Calculated properties

We ran PBE0-D3(BJ)//ωB97X-D3(BJ) on gaseous Ir(OH)3F3 (remark: strong spin-orbit coupling is left out) and found that its relative energy of the doublet state with respect to the quartet is 38.6 kJ/mol.